Simulation summary

| compound | space group | functional | result |
|---|---|---|---|
| AsNiSn | Pmn2<sub>1</sub> | DFT-r2SCAN | zz component of the As electric-field-gradient tensor in its principal axis system -9.72 ×10²¹ V/m²; As quadrupolar asymmetry parameter η<sub>Q</sub> 0.10; As NQCC (absolute value) 73.1 MHz; maximum arsenic nuclear quadrupole resonance (NQR) frequency 36.6 MHz |
| Ag<sub>2</sub>PbSSe | I4cm | r2SCAN+rVV10 | zz component of the S electric-field-gradient tensor in its principal axis system 2.33 ×10²¹ V/m²; S quadrupolar asymmetry parameter η<sub>Q</sub> 0.00; S NQCC (absolute value) 3.91 MHz; maximum sulfur nuclear quadrupole resonance (NQR) frequency 1.96 MHz |
| F<sub>5</sub>H<sub>3</sub>NP | P2<sub>1</sub>/c | r2SCAN+rVV10 | zz component of the P electric-field-gradient tensor in its principal axis system -1.02 ×10²¹ V/m²; P quadrupolar asymmetry parameter η<sub>Q</sub> 0.52; zz component of the N electric-field-gradient tensor in its principal axis system -0.93 ×10²¹ V/m²; N quadrupolar asymmetry parameter η<sub>Q</sub> 0.15; N NQCC (absolute value) 0.458 MHz; maximum nitrogen nuclear quadrupole resonance (NQR) frequency 0.361 MHz |
| CoLi<sub>2</sub>O<sub>4</sub>Tl | I-42m | r2SCAN+U | zz component of the Li electric-field-gradient tensor in its principal axis system 0.137 ×10²¹ V/m²; Li quadrupolar asymmetry parameter η<sub>Q</sub> 0.00; Li NQCC (absolute value) 0.132 MHz; maximum lithium nuclear quadrupole resonance (NQR) frequency 0.066 MHz; zz component of the Tl electric-field-gradient tensor in its principal axis system 23.2 ×10²¹ V/m²; Tl quadrupolar asymmetry parameter η<sub>Q</sub> 0.00 |